DFT results

Compound & Symmetry & Method & Remark & E_form [eV/atom] \\
\hline
orthorhombic BaAg2ZnPb & Imm2, No. 44 & PET-MAD-S 1.6 (machine-learned potential) & - & -0.29 \\
cubic Na3ReH6 & Fm-3m, No. 225 & SCAN & doubtful: it includes the strain energy of another functional's geometry & -0.07 \\